DFT results

With LAK on r²SCAN geometries, we obtain for a Zn atom (bonded to 4 O at 1.89 to 2.01 Å) in non-crystalline InGaZnO4 formed by cooling at 3 kelvin per picosecond (defect-free, melt-quenched sample 6) (remark: such values missed their lab check; a learned potential made the glass; the sign means little, as η is near 1) a quadrupole coupling C_Q of ⁶⁷Zn of 17.3 MHz.

Calculations on a Zn atom (bonded to 4 O; to 5 O without the defect; 3.35 Å from the defect) at an O vacancy holding two H (charge 0; as two H on metals; the missing O was bonded to 2 Ga and 2 Zn; nearest metals Zn at 1.9 Å, Ga at 2.0 Å, Ga at 2.1 Å, Zn at 2.4 Å and Zn at 3.4 Å) in amorphous In-Ga-Zn-O (In:Ga:Zn = 1:3:2) with LAK on r²SCAN geometries (remark: such values missed their lab check; a learned potential made the glass; the sign means little, as η is near 1) yield a quadrupole coupling C_Q of ⁶⁷Zn of -7.2 MHz.

Calculations on a Zn atom (bonded to 4 O; 3.52 Å from the defect) at an O vacancy (charge +2; the missing O was bonded to 2 Ga and 2 Zn; nearest metals Ga at 2.1 Å, Zn at 2.2 Å, Ga at 2.4 Å, Ga at 3.5 Å and Zn at 3.5 Å) in gallium zinc oxide (amorphous, 2 Ga per 1 Zn) with LAK on r²SCAN geometries (remark: such values missed their lab check; a learned potential made the glass; includes a lasting rearrangement of the glass) yield a quadrupole coupling C_Q of ⁶⁷Zn of 25.5 MHz.

With HSE06 on r²SCAN geometries, we obtain for a Zn atom (bonded to 4 O; 3.35 Å from the defect) at interstitial H (charge -1; as a hydroxyl; nearest metals Zn at 2.2 Å, Zn at 2.4 Å, Zn at 2.4 Å, Zn at 2.4 Å and Zn at 2.8 Å) in amorphous Ga-Zn oxide (Ga:Zn = 1:5) (remark: such values missed their lab check; a learned potential made the glass; it may ionize in a larger cell; metals trap two of the electrons, and in HSE06 such forms are almost never as stable as charge +1; includes a lasting rearrangement of the glass) a quadrupole coupling C_Q of ⁶⁷Zn of 14.2 MHz.